Crystal & System & Theory & Remark & Energy change from the bare film (per H2O taken up, negative if favorable) [eV] \\
\hline
slab model of the tetragonal ZrO$_{2}$ (001) surface (P42/nmc, free-standing, 6 cation layers) & reference cell for hkl: 3.6 × 3.6 × 5.2 Å, adsorbate loading per face: 1 H$_{2}$O per 26 Å² & LDA on r²SCAN+rVV10 geometries & the same calculation in r2SCAN+rVV10 missed its lab check; the film left that phase as it relaxed, and what it became depends on the search & -2.315 \\
a free-standing (001) film of 6 cation layers cut from polar orthorhombic (Pca21) Hf0.5Zr0.5O2 & polar axis c, Hf and Zr in alternate planes, with 1 H2O taken up on each face per 26 Å² cell, faces named by its polarization as cut & r²SCAN on r²SCAN+rVV10 geometries & the same calculation in r2SCAN+rVV10 missed its lab check; the film left that phase as it relaxed, and what it became depends on the search; rough, as the bare film leaves this phase & -1.777 \\